Calculated properties

At the r2SCAN with HSE06 band edges level, Li on Zn's site in Mg3ZnO4 [P-43m] (remark: further charges may be stable) shows an acceptor level (0/−) above Ev of 1.80 eV and an acceptor level (0/−) below Ec of 2.65 eV. According to DFT-HSE06, a nearest-neighbor Hf_In–W_In pair in InGaZnO4 [P2/m, no. 10] (an ordered alloy) has a triple donor level (3+/2+) above Ev of 2.38 eV and a triple donor level (3+/2+) below Ec of 0.60 eV. At the DFT-r2SCAN level, the (0001) Li13Sn5 surface [P-3m1, no. 164] (terminated by a half layer of Li, with Li and Sn beneath) shows a surface formation energy of 0.6 J m-2. According to r2SCAN+U+rVV10, the (001) TiCl3 surface [C2/c, no. 15] (terminated by 3 Cl, with 2 Ti, pattern: 1 of 2 that end so beneath) has a work of cleavage of 12.8 meV/Å^2 and an isotropic surface stress f (tensile positive) of 0.0 N/m. At the DFT-r2SCAN level, Mn on Ga's site next to interstitial Ga in wurtzite GaN [P63mc] (remark: Mn_Ga–Ga_i(+1) has rearranged away from the named sites; Mn_Ga–Ga_i(0) has rearranged away from the named sites; at or just beyond a band edge in HSE06) shows a donor level (+/0) above Ev of 2.49 eV. At the r2SCAN+rVV10 level, the Vac_Nb^× defect in Nb5S8 [P312, no. 149] (site 1a at 0 0 0, Nb-rich) shows an E_f (unrelaxed) of 2.18 eV and a total moment difference (final − initial) of 1.1 μB. At the DFT-r2SCAN level, BaMo3O10 [P21/c, no. 14] shows a nearest-neighbour Mo–O distance of 1.70 Å and a nearest-neighbour Ba–O distance of 2.66 Å. According to r2SCAN+U, the (110) elpasolite Rb2KFeF6 surface (terminated by 2 F, with Rb2KFeF2 beneath) has a position of filled surface states above the valence band edge of 0.57 eV and an isotropic surface stress f (tensile positive) of 0.2 N/m. According to r2SCAN with HSE06 band edges, the Vac_Sn defect in Ca2PtSnO6 [P21/c, no. 14] (in the growth that favours it most) has an E_form at the VBM (q = -3) of 7.66 eV and an E_form at the VBM (q = -4) of 9.41 eV. According to DFT-r2SCAN, the (01-15) SrCa2V2O8 surface [R-3, no. 148] (O-terminated, with O and O beneath, from the bulk band edges) has an ionization energy of 7.6 eV. At the DFT-HSE06 level, the Vac_S defect in ordered MgSe0.8S0.2 [Immm, no. 71] (remark: further charges may be stable) shows a double donor level (2+/+) above Ev of 1.96 eV, a double donor level (2+/+) below Ec of 0.73 eV, a donor level (+/0) above Ev of 2.13 eV and a donor level (+/0) below Ec of 0.56 eV. According to r2SCAN+rVV10, the (10-11) surface of Ag2PtF6 [R-3] (ending in F over Ag, from the bulk band edges) has an E_vac − E_CBM of 4.4 eV. According to DFT-HSE06, the N_O defect in laurionite-type Ba(OH)I has a double donor level (2+/+) above Ev of 0.58 eV, a double donor level (2+/+) below Ec of 4.69 eV, a donor level (+/0) above Ev of 1.84 eV, a donor level (+/0) below Ec of 3.44 eV, an acceptor level (0/−) above Ev of 2.74 eV and an acceptor level (0/−) below Ec of 2.54 eV. According to RPA+ on HSE06's orbitals, As_i diffusion in hexagonal La2O3 (charge state +3) (remark: The lowest form's or the saddle's largest moves, in the smaller cell and then in HSE06, add up to over 0.8 Å, so HSE06's value is less sure; In earlier runs, with structures that HSE06 relaxed itself, its barrier was 1.93 eV, so r2SCAN's may not suit this or the later methods; this method missed its lab check) has a migration energy barrier Em within the (0 0 1) plane of 2.49 eV. At the r2SCAN with HSE06 band edges level, the O_i defect in SrCa5O6 [C2/m, no. 12] shows a transition level (0/2−) above Ev of 3.23 eV and a transition level (0/2−) below Ec of 1.96 eV. According to DFT-r2SCAN, a randomly substituted solid solution of SrNbxTi1−xO3 (x = 0.5) [Pm-3m, no. 221] has a mixing enthalpy ΔH_mix of -18.8 meV/atom, a regular solution parameter Ω of -0.376 eV per shared site, a total spin moment per atom of 0.00 μ_B/atom, a crystal density of 5.47 g/cm^3 and a relative volume of mixing ΔV_mix/V_Vegard of -0.2 %.